TPSS gives the lithium gallium oxide LiGaO2 [I41/amd] a me* of 0.33 m_0.